DFT results

1. a-InGaZnO4 model prepared by cooling at 270 K/ps, Ga atom (bonded to 4 O; 3.62 Å from the defect) at an O vacancy (charge +2; the missing O was bonded to 1 In and 2 Ga; nearest metals Ga at 1.6 Å, Ga at 2.1 Å, In at 2.3 Å, In at 3.3 Å and Zn at 3.6 Å): r2SCAN (remark: such values missed their lab check; a learned potential made the glass; includes a lasting rearrangement of the glass) C_Q(⁷¹Ga) 17.5 MHz, quadrupole asymmetry parameter η 0.75
2. amorphous Ga-Zn mixed oxide with a molar Ga-to-Zn ratio of 1:1, Ga atom (bonded to 4 O; 3.16 Å from the defect) at an O vacancy (charge +2; the missing O was bonded to 2 Ga and 1 Zn; nearest metals Ga at 1.9 Å, Ga at 2.0 Å, Zn at 2.2 Å, Zn at 3.1 Å and Ga at 3.2 Å): r2SCAN (remark: such values missed their lab check; a learned potential made the glass) C_Q(⁷¹Ga) -14.0 MHz, quadrupole asymmetry parameter η 0.67
3. In-Ga-Zn oxide (amorphous, 4:2:3 metal atomic ratio), Ga atom (bonded to 4 O; 3.26 Å from the defect) at interstitial H (charge -1; as a hydroxyl; nearest metals Zn at 2.4 Å, Ga at 2.5 Å, Zn at 3.0 Å, In at 3.2 Å and Ga at 3.3 Å): LAK on r2SCAN geometries (remark: such values missed their lab check; a learned potential made the glass; it may ionize in a larger cell; metals trap two of the electrons, and in HSE06 such forms are almost never as stable as charge +1; includes a lasting rearrangement of the glass) C_Q(⁷¹Ga) 17.6 MHz
4. amorphous Ga-Zn mixed oxide with a molar Ga-to-Zn ratio of 5:1, Ga atom (neighbours O at 1.84, 1.84 and 1.88 Å; H at 1.55 Å; nearest metal Zn at 3.01 Å; 1.55 Å from the defect) at an O vacancy holding one H (charge -1; as H on metal; the missing O was bonded to 2 Ga and 2 Zn; nearest metals Ga at 1.4 Å, Ga at 1.7 Å, Ga at 2.1 Å, Ga at 3.0 Å and Ga at 3.6 Å): LAK on r2SCAN geometries (remark: such values missed their lab check; a learned potential made the glass; metals trap two of the electrons, and in HSE06 such forms are almost never as stable as charge +1; the sign means little, as η is near 1) C_Q(⁷¹Ga) 20.4 MHz, quadrupole asymmetry parameter η 0.91
5. amorphous In-Ga mixed oxide with a molar In-to-Ga ratio of 1:1, Ga atom (bonded to 4 O; 3.54 Å from the defect) at an O vacancy holding one H (charge +1; as H on metal; the missing O was bonded to 3 In; nearest metals In at 2.0 Å, In at 2.2 Å, In at 2.5 Å, Ga at 3.4 Å and In at 3.4 Å): LAK on r2SCAN geometries (remark: such values missed their lab check; a learned potential made the glass) C_Q(⁷¹Ga) 27.5 MHz
6. amorphous In-Ga mixed oxide with a molar In-to-Ga ratio of 1:2, Ga atom (bonded to 5 O; 3.85 Å from the defect) at an O vacancy holding one H (charge +1; as H on metal; the missing O was bonded to 1 In and 2 Ga; nearest metals Ga at 1.9 Å, Ga at 2.0 Å, In at 2.3 Å, In at 3.3 Å and Ga at 3.5 Å): r2SCAN (remark: such values missed their lab check; a learned potential made the glass) C_Q(⁷¹Ga) 12.0 MHz, quadrupole asymmetry parameter η 0.62
7. In-Ga-Zn oxide (amorphous, 2:2:1 metal atomic ratio), Ga atom (neighbours O at 1.89, 1.95, 2.04 and 2.04 Å; H at 1.58 Å; nearest metal Ga at 2.89 Å; 1.58 Å from the defect) at interstitial H (charge -1; as H on metal; nearest metals Ga at 1.6 Å, In at 2.7 Å, Zn at 2.8 Å, In at 3.1 Å and Ga at 3.5 Å): r2SCAN (remark: such values missed their lab check; a learned potential made the glass; usually not the lowest form at this charge; includes a lasting rearrangement of the glass) C_Q(⁷¹Ga) -29.2 MHz, quadrupole asymmetry parameter η 0.15
8. amorphous Ga2O3, Ga atom (bonded to 4 O; 3.50 Å from the defect) at interstitial H (charge +1; as a hydroxyl; nearest metals Ga at 2.4 Å, Ga at 2.4 Å, Ga at 2.7 Å, Ga at 2.7 Å and Ga at 2.7 Å): LAK on r2SCAN geometries (remark: such values missed their lab check; a learned potential made the glass) C_Q(⁷¹Ga) -20.2 MHz
9. In-Ga-Zn oxide (amorphous, 5:1:6 metal atomic ratio), Ga atom (bonded to 4 O; 3.01 Å from the defect) at interstitial H (charge -1; as H on metal; nearest metals Zn at 1.7 Å, Zn at 1.8 Å, In at 2.6 Å, In at 2.9 Å and Ga at 3.0 Å): r2SCAN (remark: such values missed their lab check; a learned potential made the glass; usually not the lowest form at this charge; the sign means little, as η is near 1) C_Q(⁷¹Ga) -19.1 MHz, quadrupole asymmetry parameter η 0.99
10. In-Ga-Zn oxide (amorphous, 1:2:1 metal atomic ratio), Ga atom (bonded to 4 O; 3.89 Å from the defect) at an O vacancy holding two H (charge +2; as one H on metal and a hydroxyl; the missing O was bonded to 1 Ga and 3 Zn; nearest metals Zn at 1.8 Å, Zn at 1.9 Å, Zn at 2.1 Å, Ga at 2.4 Å and In at 3.4 Å): HSE06 on r2SCAN geometries (remark: such values missed their lab check; a learned potential made the glass) C_Q(⁷¹Ga) 13.6 MHz
11. In-Ga-Zn oxide (amorphous, 2:3:1 metal atomic ratio), Ga atom (bonded to 4 O; 3.59 Å from the defect) at interstitial H (charge -1; as H on metal; nearest metals Ga at 1.6 Å, In at 2.2 Å, Ga at 3.0 Å, Zn at 3.0 Å and Ga at 3.3 Å): LAK on r2SCAN geometries (remark: such values missed their lab check; a learned potential made the glass; usually not the lowest form at this charge; includes a lasting rearrangement of the glass) C_Q(⁷¹Ga) -7.6 MHz
12. amorphous Ga-Zn mixed oxide with a molar Ga-to-Zn ratio of 2:1, Ga atom (bonded to 5 O; 3.18 Å from the defect) at an O vacancy (charge 0; the missing O was bonded to 2 Ga and 1 Zn; nearest metals Ga at 1.5 Å, Ga at 1.7 Å, Zn at 2.2 Å, Ga at 3.2 Å and Ga at 3.3 Å): r2SCAN (remark: such values missed their lab check; a learned potential made the glass) C_Q(⁷¹Ga) 13.7 MHz, quadrupole asymmetry parameter η 0.74
13. In-Ga-Zn oxide (amorphous, 3:1:1 metal atomic ratio), Ga atom (bonded to 4 O; 3.38 Å from the defect) at interstitial H (charge +1; as a hydroxyl; nearest metals In at 2.4 Å, In at 2.8 Å, Zn at 2.8 Å, In at 2.8 Å and In at 2.9 Å): HSE06 on r2SCAN geometries (remark: such values missed their lab check; a learned potential made the glass) C_Q(⁷¹Ga) 24.0 MHz
14. amorphous In-Ga oxide (In:Ga = 3:1), Ga atom (bonded to 5 O at 1.87 to 2.02 Å), defect-free, quenched sample 1: HSE06 on r2SCAN geometries (remark: such values missed their lab check; a learned potential made the glass) C_Q(⁷¹Ga) 17.0 MHz
15. In-Ga-Zn oxide (amorphous, 2:1:1 metal atomic ratio), Ga atom (bonded to 4 O; 3.34 Å from the defect) at an O vacancy holding one H (charge +1; as H on metal; the missing O was bonded to 1 In, 1 Ga and 1 Zn; nearest metals Ga at 1.8 Å, In at 2.3 Å, Zn at 2.6 Å, Ga at 3.3 Å and Zn at 3.5 Å): LAK on r2SCAN geometries (remark: such values missed their lab check; a learned potential made the glass) C_Q(⁷¹Ga) 16.5 MHz
16. In-Ga-Zn oxide (amorphous, 2:1:3 metal atomic ratio), Ga atom (bonded to 4 O at 1.80 to 1.86 Å), quenched sample no. 1, free of defects: LAK on r2SCAN geometries (remark: such values missed their lab check; a learned potential made the glass) C_Q(⁷¹Ga) -10.8 MHz
17. amorphous In-Ga oxide (In:Ga = 1:5), Ga atom (bonded to 4 O; to 5 O without the defect; 2.69 Å from the defect) at interstitial H (charge -1; as a hydroxyl; nearest metals Ga at 2.4 Å, Ga at 2.7 Å, In at 2.7 Å, Ga at 2.9 Å and Ga at 3.6 Å): LAK on r2SCAN geometries (remark: such values missed their lab check; a learned potential made the glass; metals trap two of the electrons, and in HSE06 such forms are almost never as stable as charge +1; includes a lasting rearrangement of the glass) C_Q(⁷¹Ga) -23.4 MHz
18. In-Ga-Zn oxide (amorphous, 1:3:2 metal atomic ratio), Ga atom (bonded to 4 O at 1.82 to 1.89 Å) (the higher in coupling of 2 such), quenched sample no. 2, free of defects: LAK on r2SCAN geometries (remark: such values missed their lab check; a learned potential made the glass) C_Q(⁷¹Ga) 12.4 MHz
19. In-Ga-Zn oxide (amorphous, 1:4:1 metal atomic ratio), Ga atom (bonded to 4 O at 1.82 to 1.85 Å), quenched sample no. 1, free of defects: r2SCAN (remark: such values missed their lab check; a learned potential made the glass) C_Q(⁷¹Ga) 19.6 MHz, quadrupole asymmetry parameter η 0.04